DFT results

[WC] Sr2AgTl (P21/m), on the lattice of Sr2AgAl: density of states within about 0.2 eV of the Fermi energy = 0.726 states/eV per atom
[r2SCAN+SOC] Au3AgIn3Sb2 (I-4m2): density of states within about 0.2 eV of the Fermi energy = 0.284 states/eV per atom
[BEEF-vdW] Ru4CoNi3 (Imm2), at 10 GPa: density of states within about 0.2 eV of the Fermi energy = 1.106 states/eV per atom, spin polarization ratio near the Fermi energy = -5.03 %, maximum spin magnetic moment on a single atom = 0.984 Bohr magnetons
[GGA-PBEsol] Ti3NbC2N2 (R-3m): density of states within about 0.2 eV of the Fermi energy = 0.359 states/eV per atom
[LAK] VNbO4 (Cmmm): density of states within about 0.2 eV of the Fermi energy = 0.239 states/eV per atom, spin polarization ratio near the Fermi energy = 97.08 %, maximum spin magnetic moment on a single atom = 1.769 Bohr magnetons
[r²SCAN] Hf2RhCu3Al2 (P3m1): density of states within about 0.2 eV of the Fermi energy = 0.459 states/eV per atom
[r²SCAN] Zr6FeSb2 (P-62m): density of states within about 0.2 eV of the Fermi energy = 0.952 states/eV per atom, G_VRH = 65.19 GPa, Young's modulus (Voigt–Reuss–Hill average) = 165.7 GPa, stiffness matrix element C11 = 205.5 GPa, stiffness matrix element C12 = 91.94 GPa, stiffness matrix element C13 = 76.32 GPa
[r2SCAN-L] Ti3Ag3Pt2 (R-3m): density of states within about 0.2 eV of the Fermi energy = 1.121 states/eV per atom
[GGA-PBEsol] MoCd6 (Fm-3m) (remark: doubtful): density of states within about 0.2 eV of the Fermi energy = 0.688 states/eV per atom, spin polarization ratio near the Fermi energy = -17.22 %, maximum spin magnetic moment on a single atom = 0.124 Bohr magnetons
[r²SCAN] AlB4Sb3As2 (R3m): density of states within about 0.2 eV of the Fermi energy = 0.161 states/eV per atom
[BLYP] Zr2TiCN2 (P3m1), [0001]–[1-100] shear strain: +1.2%: density of states within about 0.2 eV of the Fermi energy = 0.338 states/eV per atom
[r2SCAN-L] Sb2InSn (P4/mmm), biaxially strained by -2% in the (001) plane (remark: doubtful: the k-mesh, or the interpolation on it, may be too coarse): density of states within about 0.2 eV of the Fermi energy = 0.499 states/eV per atom, mean magnitude of the group velocity on the Fermi surface = 8.653 10⁵ m/s